Within DFT-PBEsol, MgZr2N3Cl (P4/mmm) is found to have a mass per unit volume of 4.982 g/cm³, an average nearest-neighbor distance of 2.213 angstrom, a lattice parameter along the a axis of 3.165 angstrom, a lattice constant c of 9.459 angstrom and a mean distance d_avg of the 6 nearest atoms from the Cl site of 2.967 angstrom.